Calculations on a C atom (bonded to 2 O and C) of intact adsorbed acetic acid on amorphous Al2O3 with 7.2 F per nm² (coverage 0.90 per nm²) with PBEsol ΔSCF on r2SCAN+rVV10 geometries (remark: not checked against measurements; one small patch, and a learned potential made the glass; the surface is metastable, as it has a lower form; less sure, as electrons probably drifted into a level that the hole pulls down) yield a core-level C 1s binding-energy shift (relative to C bonded to 2 O and C in gaseous AcOH) of 1.25 eV.

Calculations on a C atom (in C2HF3O2; bonded to 2 O and C, and to C of the surface) of reacted CF3COOH (turned into C3H4F3O2 (with CH3 from the slab, on Si)) on α-cristobalite SiO2(101) with 2.4 OSiMe3 and 2.4 OH per nm² (coverage 0.61 per nm²) with PBEsol ΔSCF on r2SCAN+rVV10 geometries (remark: not checked against measurements; one of several forms of this termination; other products may be lower) yield a core-level C 1s binding-energy shift (relative to C bonded to 2 O and C in gaseous CF3COOH) of -2.71 eV.

Calculations on a C atom (bonded to O and 2 C, and to Ru of the surface; one of 2 alike) of intact adsorbed acetylacetone (enol) on bare Ru(0001) (coverage 0.99 per nm²) with PBEsol ΔSCF on r2SCAN+rVV10 geometries (remark: not checked against measurements) yield a core-level C 1s binding-energy shift (relative to C bonded to O and 2 C in gaseous Hacac, 1.31, 1.38 and 1.49 Å from its heavy neighbours, after adding the adsorbate-free surface's work function) of -1.58 eV.

Calculations on a C atom (in C3H6O2; bonded to 2 H and 2 C) of reacted EtCOOH (inserted into a surface Si-Si bond) on OH/H-terminated Si(100)-(2×1) (one of each per dimer, all OH on the same side of the dimer row) (coverage 0.85 per nm²) with HSE06 ΔSCF on r2SCAN+rVV10 geometries (remark: not checked against measurements; other products may be lower) yield a core-level C 1s binding-energy shift (relative to C bonded to 2 H and 2 C in gaseous EtCOOH) of -1.96 eV.